Crystal  Symmetry  Functional  Result
ε-titanium dihydride  -  r2SCAN  occupation n_3d per Ti atom 3.0; E_F-referenced center of mass of the occupied Ti 3d partial DOS -2.84 eV; occupation n_1s per H atom 1.2; E_F-referenced center of mass of the occupied H 1s partial DOS -6.54 eV
YbRhIn  Pnma  r2SCAN  occupation n_5d per Yb atom 1.8; E_F-referenced center of mass of the occupied Yb 5d partial DOS -2.83 eV; occupation n_4f per Yb atom 13.7; E_F-referenced center of mass of the occupied Yb 4f partial DOS -0.31 eV; occupation n_4d per Rh atom 8.5; E_F-referenced center of mass of the occupied Rh 4d partial DOS -2.13 eV
Sc2 Sn1 Te1  I41/amd  r2SCAN+rVV10  occupation n_3d per Sc atom 1.8; E_F-referenced center of mass of the occupied Sc 3d partial DOS -2.08 eV; occupation n_5s per Sn atom 1.5; E_F-referenced center of mass of the occupied Sn 5s partial DOS -7.27 eV; occupation n_5p per Sn atom 3.4; E_F-referenced center of mass of the occupied Sn 5p partial DOS -1.66 eV
Ba1 Se4 Tm2  Pnma  r2SCAN+rVV10  occupation n_5p per Ba atom 6.0; barium 5p band centre (filled states only, valence band top at zero) -12.48 eV; occupation n_5d per Tm atom 1.8; occupation n_4p per Se atom 4.9; selenium 4p band centre (filled states only, valence band top at zero) -1.92 eV
C6H24I2N4O2  P21/c  r2SCAN+rVV10  occupation n_2p per N atom 3.8; nitrogen 2p band centre (filled states only, valence band top at zero) -6.49 eV; occupation n_5p per I atom 5.7; iodine 5p band centre (filled states only, valence band top at zero) -0.67 eV
Cd2 Cl8 Na1 Sc1  P2/m  r2SCAN+rVV10  occupation n_4d per Cd atom 10; cadmium 4d band centre (filled states only, valence band top at zero) -6.48 eV; occupation n_3d per Sc atom 1.5; occupation n_3p per Cl atom 5.6; chlorine 3p band centre (filled states only, valence band top at zero) -1.38 eV
Ag1 Si2 Y5  I4/mcm  r2SCAN  occupation n_4d per Y atom 2.0; E_F-referenced center of mass of the occupied Y 4d partial DOS -1.65 eV; occupation n_4d per Ag atom 9.7; E_F-referenced center of mass of the occupied Ag 4d partial DOS -5.08 eV; occupation n_3p per Si atom 3.1; E_F-referenced center of mass of the occupied Si 3p partial DOS -2.51 eV
N3 Zn1 Zr6  P21/m  r2SCAN  occupation n_3d per Zn atom 9.9; E_F-referenced center of mass of the occupied Zn 3d partial DOS -7.29 eV; occupation n_4d per Zr atom 2.8; E_F-referenced center of mass of the occupied Zr 4d partial DOS -2.37 eV; occupation n_2p per N atom 4.1; E_F-referenced center of mass of the occupied N 2p partial DOS -5.00 eV
AgZn6Al5  C2/m  r2SCAN  occupation n_4d per Ag atom 9.8; E_F-referenced center of mass of the occupied Ag 4d partial DOS -5.94 eV; occupation n_3d per Zn atom 10; E_F-referenced center of mass of the occupied Zn 3d partial DOS -7.92 eV; occupation n_3p per Al atom 2.7; E_F-referenced center of mass of the occupied Al 3p partial DOS -4.46 eV
LiTl2LaBr6  P21/c  r2SCAN+rVV10  occupation n_4p per Br atom 5.4; bromine 4p band centre (filled states only, valence band top at zero) -1.47 eV
Fe1 Ga2 Rh4 Sc1  P4/mmm  r2SCAN  occupation n_4s per Ga atom 1.2; E_F-referenced center of mass of the occupied Ga 4s partial DOS -7.57 eV; occupation n_4p per Ga atom 2.3; E_F-referenced center of mass of the occupied Ga 4p partial DOS -3.98 eV
As4 Fe4 Ti2 Zr1  Pm  r2SCAN  occupation n_4d per Zr atom 3.3; E_F-referenced center of mass of the occupied Zr 4d partial DOS -2.89 eV; occupation n_3d per Ti atom 3.0; E_F-referenced center of mass of the occupied Ti 3d partial DOS -2.27 eV; occupation n_3d per Fe atom 6.8; E_F-referenced center of mass of the occupied Fe 3d partial DOS -2.84 eV
Bi1 Co2 Sb1 Ti2  Pm  r2SCAN  occupation n_6p per Bi atom 3.7; bismuth 6p band centre (filled states only, valence band top at zero) -3.32 eV; occupation n_5s per Sb atom 1.5; antimony 5s band centre (filled states only, valence band top at zero) -10.01 eV; occupation n_5p per Sb atom 3.8; antimony 5p band centre (filled states only, valence band top at zero) -3.52 eV
Cs1 O6 Os1 Ru1  Imma  r2SCAN  occupation n_2p per O atom 4.8; E_F-referenced center of mass of the occupied O 2p partial DOS -4.14 eV
Pt1 Rh3 W1  P-1  r2SCAN  occupation n_5d per W atom 4.7; E_F-referenced center of mass of the occupied W 5d partial DOS -3.46 eV; occupation n_4d per Rh atom 8.2; E_F-referenced center of mass of the occupied Rh 4d partial DOS -3.10 eV; occupation n_5d per Pt atom 8.8; E_F-referenced center of mass of the occupied Pt 5d partial DOS -4.09 eV
SrMg2In2  P4/nmm  r2SCAN  occupation n_5s per In atom 1.5; E_F-referenced center of mass of the occupied In 5s partial DOS -5.36 eV; occupation n_5p per In atom 3.2; E_F-referenced center of mass of the occupied In 5p partial DOS -1.67 eV
Br5 Hg1 K2 Tl1  Cmc21  r2SCAN+rVV10  occupation n_3p per K atom 6.0; potassium 3p band centre (filled states only, valence band top at zero) -12.68 eV; occupation n_6s per Tl atom 1.9; thallium 6s band centre (filled states only, valence band top at zero) -3.70 eV; occupation n_6p per Tl atom 0.9; occupation n_5d per Hg atom 10
Al1 Ga1 Hf1  Imma  r2SCAN  occupation n_5d per Hf atom 3.2; E_F-referenced center of mass of the occupied Hf 5d partial DOS -2.14 eV; occupation n_4s per Ga atom 0.9; E_F-referenced center of mass of the occupied Ga 4s partial DOS -7.67 eV; occupation n_4p per Ga atom 2.3; E_F-referenced center of mass of the occupied Ga 4p partial DOS -4.36 eV
Ag2 Au1 Mg3 Sc2  P-4m2  r2SCAN  occupation n_3d per Sc atom 2.1; E_F-referenced center of mass of the occupied Sc 3d partial DOS -1.62 eV; occupation n_4d per Ag atom 9.8; E_F-referenced center of mass of the occupied Ag 4d partial DOS -5.21 eV; occupation n_5d per Au atom 9.7; E_F-referenced center of mass of the occupied Au 5d partial DOS -5.06 eV
Br6 Na1 Np1 Rb2  P21/c  r2SCAN+U  occupation n_4p per Rb atom 6.0; rubidium 4p band centre (filled states only, valence band top at zero) -10.41 eV; occupation n_6d per Np atom 1.7; occupation n_5f per Np atom 4.2; neptunium 5f band centre (filled states only, valence band top at zero) -0.32 eV; occupation n_4p per Br atom 5.5
Se1 Te3 Tl2 Y2  P3m1  r2SCAN+rVV10  occupation n_6s per Tl atom 1.9; thallium 6s band centre (filled states only, valence band top at zero) -5.28 eV; occupation n_6p per Tl atom 1.0; occupation n_4d per Y atom 1.8; occupation n_5s per Te atom 1.7; tellurium 5s band centre (filled states only, valence band top at zero) -10.97 eV
Sc2TiNiCu2Al3  Amm2  r2SCAN  occupation n_3d per Cu atom 9.6; E_F-referenced center of mass of the occupied Cu 3d partial DOS -3.64 eV; occupation n_3p per Al atom 2.6; E_F-referenced center of mass of the occupied Al 3p partial DOS -2.86 eV
CH6LiN5O5  P21/c  r2SCAN+rVV10  occupation n_1s per H atom 0.4; hydrogen 1s band centre (filled states only, valence band top at zero) -5.88 eV
Ca2 N2 Sn3 Sr5  Cmmm  r2SCAN  occupation n_5s per Sn atom 1.7; E_F-referenced center of mass of the occupied Sn 5s partial DOS -7.10 eV; occupation n_5p per Sn atom 3.8; E_F-referenced center of mass of the occupied Sn 5p partial DOS -1.75 eV; occupation n_2p per N atom 4.9; E_F-referenced center of mass of the occupied N 2p partial DOS -1.93 eV